DFT results

When ZrTi2RuN4 (R3m) is calculated with GGA-PBEsol, the average DOS within approximately ±0.2 eV of the Fermi level is 0.251 states/eV per atom, the shear modulus (VRH average) is 147.6 GPa, the Hill-averaged Young's modulus is 376.9 GPa, the C11 is 528.4 GPa, the C12 is 190.5 GPa and the C13 is 208.3 GPa.